| formula | space group | system | theory | remark | result |
|---|---|---|---|---|---|
| amorphous ZrO2 | - | reaction Zr-O + H2S → Zr-SH + H-O of one molecule with one Zr-O bond, at one 2.18 Å bond picked as typical, with the attacked Zr bonded to 7 O, and the leaving O to 3 Zr at angles of 102° and 103° to the bond, at the transition state | r2SCAN+rVV10 | a learned potential made the glass; other bonds change too; the attacked bond doesn't fully break; a higher saddle may lie on the way | attacked-Zr Bader charge 2.62 e; AIM charge on the departing oxygen atom -1.23 e; AIM charge on the sulfur atom from the reactant molecule -0.35 e; Bader charge on the transferred H atom 0.28 e |
| Ni₂Si | Pnma | vacancy-assisted Y migration, substitutional on the Ni site, paired with a Ni vacancy, b < a < c setting | optB86b-vdW on r2SCAN geometries | the same calculation in r2SCAN missed its lab check; an upper bound | activation energy for diffusion with a frozen-in vacancy concentration 1.01 eV |
| amorphous InGaZn₄O₇ with an amorphous Al₂O₃ overlayer | - | O vacancy (charge 0; 1.4 Å into the amorphous InGaZn4O7 from the interface; nearest its centre are Zn at 1.7 Å, Zn at 1.8 Å and In at 2.2 Å) in a stack | PBEsol on HSE06 geometries | atoms' shifts narrowly missed their lab check; one small model of the interface | defect-induced initial-state O 1s binding-energy shift for one atom 3.4 Å from the defect center (3rd highest value among 3 site types at that distance) -0.22 eV; defect-induced ΔE_B(O 1s) (initial state, one atom 3.4 Å from the defect center, 2nd highest of 3 distinct values there) -0.11 eV; initial-state O 1s BE shift due to the defect for the atom with the highest of 3 distinct values 3.4 Å from its center 0.09 eV; initial-state contribution to the defect-induced Zn 2p binding-energy shift of an atom 3.5 Å from the defect's center 0.04 eV; initial-state contribution to the defect-induced O 1s binding-energy shift of an atom 3.5 Å from the defect's center 0.19 eV |
| amorphous gallium zinc oxide with an atomic Ga:Zn ratio of 1:1 | - | Zn atom (bonded to 4 O; 2.40 Å from the defect) at interstitial H (charge -1; as a hydroxyl; nearest metals Zn at 2.3 Å, Zn at 2.4 Å, Ga at 2.6 Å, Zn at 2.9 Å and Ga at 2.9 Å) | LAK on r2SCAN geometries | such values missed their lab check; a learned potential made the glass; metals trap two of the electrons; includes a lasting rearrangement of the glass | ⁶⁷Zn NQCC (C_Q) -8.4 MHz |
| clean (111) facet of bixbyite-structured In₂O₃ | - | F atom (bonded to 2 In of the surface) of reacted XeF2 (split into FXe (on O) and F (on In)), coverage 0.56 × 10¹⁴ cm⁻² | r2SCAN ΔSCF on r2SCAN+rVV10 geometries | its lab check passed, but had no case like this; other products may be lower | BE(F 1s) relative to E_vac of the surface prior to adsorption (single-line experimental calibration) 688.65 eV |
| thermal ALD of HfN on Hf/N-terminated HfN(100) from Hf(N(CH3)2)3Cp, then NH3 | - | doses: 10 Pa for 2 s then 100 Pa for 10 s, with 5 s purges | a mean-field microkinetic model on RPBE//rev-vdW-DF2 (worse than guessing on published processes) | this model missed its lab check; the model lacks some of a nitride's states, so a lack of growth may be false; growth from the precursor alone may be false; the model has no sink for the precursor's carbon, so any that stays limits growth; saturation is unsure, as dense layers rebuild the surface; no growth of HfN; that may be false, as this functional puts deposition too far uphill | net Hf atom uptake per ALD cycle at 400 °C 0.00 atoms/nm²; net N atom uptake per ALD cycle at 400 °C 0.00 atoms/nm² |
| clean α-Al₂O₃(0001) surface | - | N atom (bonded to 2 C and Ta, and to Al of the surface; N-C 1.48 to 1.49 Å, N-Ta 2.44 Å, N-surface Al 1.94 Å) of intact adsorbed Ta(NMe2)5, coverage 0.73 × 10¹⁴ cm⁻² | r2SCAN+rVV10 | partly dissociated, with a bond stretched by over 18%; at best metastable, as a reacted form is lower | Δz above the uppermost heavy atom of the adsorbate-free surface 2.3 Å |
| HF-modified H:Si₀.₅Ge₀.₅(100)-(2×1) (2.4 added HF/nm², originally one H per dimer atom) | - | recoil ejection of F from the surface, outward normal impulse on an outermost fluorine atom bound to 1 surface silicon atom, 1.22 nm² simulation cell at 0 K | RPBE on r2SCAN geometries | not checked against measurements | unrelaxed binding energy of F (cost of removal as a neutral atom, all atoms fixed) 6.38 eV |
| clean anatase TiO₂(101) surface | - | surface Ti atom (bonded to 5 O, and to F of the adsorbate; 0.6 Å below the adsorbate-free surface's top heavy atom) beside reacted ClF3 (split into ClF2 (on O) and F (on Ti)), coverage 0.86 × 10¹⁴ cm⁻² | HSE06 ΔSCF on r2SCAN+rVV10 geometries | its lab check passed, but had no case like this; other products may be lower; less sure, as electrons probably drifted into a level that the hole pulls down; less sure for a transition metal in a compound | Ti 2p3/2 core-level shift with respect to the substrate line 0.39 eV |
| elementary step WO₂Cl₂* → WO₂Cl* + Cl* on the Si termination of tetragonal WSi₂(112) at 12.9 nm⁻² O precoverage | - | A = 1.24 nm² | harmonic transition-state theory on r2SCAN+rVV10//rev-vdW-DF2 | the same calculation in rev-vdW-DF2 missed its lab check on clean surfaces' barriers; the surface itself rearranges; may include a further rebuilding of the surface; any barrier to entering the layer is left out | log10 of the probability of reaction per impinging gas molecule at 300 °C, provided the layer does not block it -3.8 |
| dissociation of adsorbed HCOOH into COOH* and H* on Ir(211) bearing 1.6 hexafluoroacetylacetonate per nm² | - | 1.82 nm² cell, hfac: hexafluoroacetylacetonate | rev-vdW-DF2 | this method missed its lab check on clean surfaces' barriers; the barrier may be too high, as the path starts above the reactants' lowest state; the path may rise further; any barrier to entering the layer is left out; only an estimate, as no saddle converged | E_TS − E(gas-phase reactant) -0.89 eV |
| interstitially incorporated P in amorphous Ta₄₀W₃₅Si₂₅ | - | seeded in the largest open-volume sites and relaxed, site-averaged | RPBE on r2SCAN geometries | not checked against measurements; a learned potential made the glass; the glass settled further at some sites | solution energy relative to bulk P -0.50 eV |
| O on Mo₃Si(110), Si-terminated and precovered with 8.9 O adatoms/nm² | - | A = 1.35 nm² | rev-vdW-DF2 | the surface itself rearranges; the layer has a lower arrangement that the search missed | minimum bond length from adsorbed-species oxygen to surface silicon 1.71 Å |
| the aqueous cleavage of the Al-O bond of AlCl2(H2O)-OAl(OH)2(H2O) (a cluster model of Al2O3) by HF | - | 3 further explicit waters, etchant at 1 mol/L, a path on which the metal first binds the new group | PBE0-D3(BJ)/SMD//B3LYP-D4 | this method missed its lab check; includes the metal's uptake of water; the metal may hold too few waters; forms with a further bridge, which can be much lower, were left out | relative Gibbs energy of the pre-reactive complex (25 °C, separated reactants as zero) -34.1 kJ mol⁻¹; free energy of the Al–F bond-forming transition state TS1 relative to the isolated reactants at 25 °C 13.7 kJ mol⁻¹; free energy at 25 °C of the intermediate with the bond unbroken and a new non-aqua ligand on the metal centre, relative to the isolated reactants -39.7 kJ mol⁻¹; ΔG of TS2 vs. separated reactants (Al–O cleavage, 25 °C) -4.3 kJ mol⁻¹; G(product complex) − G(separated reactants) at 25 °C -28.6 kJ mol⁻¹ |
| O vacancy close to the Ge(001)/GeO₂ interface | - | 0.9 Å into the amorphous GeO₂ from interface 2, site bonded to 2 Ge, E_F at the VBM of Ge, vs. O₂ molecules | HISS | one site in one model; not checked against measurements | formation energy, charge state +2 5.11 eV; formation energy, charge state +1 5.15 eV; formation energy, charge state 0 3.38 eV; formation energy, charge state -1 5.80 eV; formation energy, charge state -2 6.77 eV |
| fluorinated (-111) facet of m-HfO₂ carrying 18.3 F per nm² | - | one impact of a neutral 25 eV Br atom, normal incidence, impact parameter 1.14 Å to F (1.0 Å above the top) and 1.30 Å to Hf (0.5 Å below the top), slab at 0 K | r2SCAN molecular dynamics | not checked against measurements; one trajectory, not a mean | number of unrestored bonds in the slab between the remaining atoms, after relaxing 1; post-relaxation number of new bonds between the remaining slab atoms 0.00 |
| reaction Ni(cyclo[C(CHCH3)CHCHCHCH])* → Ni* + cyclo[C(CHCH3)CHCHCHCH]* on Ni/Si-terminated NiSi(010) (axes b < a < c) | - | - | RPBE//rev-vdW-DF2 | this method puts whole depositions too far uphill; a bond is so stretched that an adsorbate may be little more than its pieces | ΔE_rxn (species adsorbed separately) -0.37 eV |
| α-Ga2O3 (R-3c) with Ce on 6.25% of the Ga sites (2.6×10²¹ cm⁻³) | - | periodic array of neutral dopants, at the undoped r2SCAN lattice, no spin-orbit coupling | TASK on r2SCAN geometries | not checked against measurements; dopant states pin the Fermi level, so the carrier count is an estimate; the valence band edge is ill-defined | calculated average position of the spin-majority impurity-derived gap band with respect to the valence band top 0.22 eV; calculated lower edge of the spin-up (majority) impurity band in the bandgap relative to E_V 0.03 eV; calculated height of the majority-spin in-gap dopant band top above the VB edge 0.33 eV; degree of filling of the spin-majority impurity band in the forbidden gap 100 %; in-gap IB weight on Ce (majority spin, ↑) 7 %; total projected weight on Ce's neighbors of the in-gap impurity states in the majority spin channel 47 % |
| β-Si₃N₄ | - | Al–C defect pair (Al_Si–C_Si), energetically preferred configuration in each charge state | DFT (r2SCAN) | not checked against measurements | relaxation volume in charge state 0 -0.2 Å^3 |
| TiC | Fm-3m | Rh migration by the vacancy mechanism, on Ti's site, paired with a vacancy of Ti | PBEsol on r2SCAN geometries | not checked against measurements | solute–vacancy binding energy (positive = attractive) 0.91 eV |
| gaseous TiH4 | - | name: titanium tetrahydride | ωB97M-V//ωB97X-D3(BJ) | - | adiabatic electron affinity (EA_a) 1.79 eV |
| a-La₂Si₂O₇ | - | reaction Si-O + CH3OH → Si-OCH3 + H-O of one molecule with one Si-O bond, one typical scissile bond of 1.66 Å in the bare host, first coordination shell of the Si to be attacked: 4 O, of the leaving O: 2 Si subtending 118° | r2SCAN+rVV10 | a learned potential made the glass | attacked-Si Bader charge 3.21 e; AIM charge on the departing oxygen atom -1.65 e |
| antipolar orthorhombic (Pbca) HfO₂ doped with 6.25 cat.% Y, charge-compensated by oxygen vacancies on 1.56% of the O sites | - | lattice-matched to the polar phase's (001) plane under +2% biaxial strain, own minimum-energy orientation, cation disorder from a single Hf₃₀Y₂O₆₃ SQS | DFT (r2SCAN) | not checked against measurements | energy difference from the polar Pca2_1 film, E − E_film(Pca2_1) -18.4 meV per formula unit |
| uncovered β-Ga₂O₃ (010) surface | - | ordered monolayer of the thiol C8H18S (R-SH → RS* + H*, R = octyl, H* on a surface anion), 1.46 molecules/nm², 1 per cell | r2SCAN+rVV10 on rev-vdW-DF2 geometries | not checked against measurements; the uncoated surface has a lower, rebuilt form | grafting energy per molecule from the vapour onto the ungrafted surface (favourable when negative) -3.73 eV |